Calculated properties

* InGaZnO4 with an amorphous structure, Ga atom (with a share of the trapped electrons; neighbours O at 1.86, 1.88 and 1.97 Å; nearest metal Zn at 2.32 Å; 2.62 Å from the defect) at an O vacancy holding one H (charge -1; as H on metal; the missing O was bonded to 1 Ga and 2 Zn; nearest metals Zn at 1.9 Å, Ga at 2.0 Å, Zn at 2.1 Å, Ga at 2.6 Å and Zn at 2.9 Å): r²SCAN (remark: a learned potential made the glass; metals trap two of the electrons, and in HSE06 such forms are almost never as stable as charge +1; includes a lasting rearrangement of the glass) ns(defect) − ns(no defect) within the same atom's sphere 0.13